Within r²SCAN+rVV10, the 6-cation-layer rutile (P42/mnm) GeO2(101) slab in vacuum (2×1 cell, with 1 × (3 O replaced by 2 N) on each face per 46 Å² cell) (remark: not checked against measurements) is found to have an interlayer relaxation between cation layers 1 and 2 relative to the bulk (numbered from the surface, averaged over both faces) of -2.0 %, an interlayer relaxation between cation layers 2 and 3 relative to the bulk (numbered from the surface, averaged over both faces) of -0.2 % and an interlayer relaxation between cation layers 3 and 4 relative to the bulk (numbered from the surface, averaged over both faces) of 0.4 %.